Calculated properties

At the optB88-vdW on rev-vdW-DF2 geometries level, an ordered monolayer of the carboxylic acid C13H26O2 (R-COOH → RCOO* + ½ H2, R = dodecyl) on bare Co(0001) surface (5.44 molecules per nm², 2 per cell) (remark: not checked against measurements; uncertain by about 0.2 μB) shows a Δμ_spin of the ferromagnetic slab (coated − uncoated) of 0.0 μB per molecule.

According to rev-vdW-DF2, an ordered monolayer of the thiol C2H6S (R-SH → RS* + ½ H2, R = ethyl) on bare Ni(111) surface (4.81 molecules per nm², 1 per cell) (remark: not checked against measurements; uncertain by about 0.2 μB) has a Δμ_spin of the ferromagnetic slab (coated − uncoated) of -0.4 μB per molecule.